crystal  case  functional  remark  common logarithm of the net per-site reaction rate in s⁻¹ at 150 °C, competition from other reactions ignored  common logarithm of the net per-site reaction rate in s⁻¹ at 250 °C, competition from other reactions ignored  common logarithm of the net per-site reaction rate in s⁻¹ at 350 °C, competition from other reactions ignored
a-Si3N4 surface bearing 4.3 NH2 groups and 4.3 NH groups per nm²  reaction RuCpEt(CO)2 → Ru(C5H5)Et(CO)* + CO (RuCpEt(CO)2 = dicarbonyl(cyclopentadienyl)(ethyl)ruthenium) at a full inhibitor layer of acetylacetone (enol) (bound by Hacac + NH2* → C5H7O2* + NH3; 3.4 per nm²), 1.16 nm² cell, gas at 10 Pa  transition-state theory on optB88-vdW//r²SCAN+rVV10  not checked against measurements; a structure isn't fully relaxed; from a constrained structure, not a true saddle; its edge-sharing tetrahedra may be unusually reactive; one patch of a glass that a learned potential made; the final products' energy is unknown; the slab has a lower form; with estimated vibrations  -81.1  -65.7  -55.2